Within r2SCAN+rVV10, Zn3S2Se (R3m) is found to have a computed E$_{gap}$ of 2.07 eV.
HP-bismuth(III) oxide (P31c, No. 159) was studied in WC, where its computed E$_{gap}$ equals 1.63 eV. As measured, Bi2O3 (P21/c) has a band gap of 2.8 eV (approximate).